r2SCAN-D4//ωB97X-D3(BJ) gives the Fe(CO)2(NH3)⁻ + CO⁺ ion-pair channel of gas-phase Fe(CO)3(NH3) under electron impact (remark: not checked against measurements; a ground state's spin is unsure) a thermochemical threshold energy at 0 K of 15.17 eV.